Computed values

According to r2SCAN, In3Te2S in Imm2 has a formation energy of -0.42 eV/atom.
According to r2SCAN, Hg2Zn3S5 in C2 has an electronic permittivity by r2SCAN of 6.61.
According to HSE06, AlMgCa3CO2N in R3m has a calculated band gap of 2.40 eV.
At the r2SCAN with independent particles and G0W0's gap level, Ta2O3Cl3 in P4/mmm (gap: G0W0, wavelength: 444, thickness: 500) shows an absorption coefficient at 444 nm of 3.05 per μm, a limiting solar efficiency of a film 500 nm thick of 3.3 % and an electronic permittivity by independent particles of 3.00.
According to r2SCAN+rVV10, CuAsTeSe in Pnma (temperature: 300) has a lattice thermal conductivity along c at 300 K by the Boltzmann equation in r2SCAN of 0.87 W/(m K).
According to r2SCAN+U, without spin-orbit coupling, over all directions, NiMnIn2O6 in P21/c has an electron effective mass of 1.57 m_e.
At the r2SCAN+U level, Ni2PbF6 in P-31m shows a calculated band gap of 4.61 eV.
According to r2SCANh, RbHf6C2N4F21 in Cm has a calculated least direct gap of 4.93 eV, a calculated band gap with spin-orbit coupling of 4.91 eV, a density of 5.11 g/cm³ and an energy above competing phases of 31 meV/atom.